wurtzite magnesium selenide by r2SCAN meta-GGA → static dielectric constant 6.7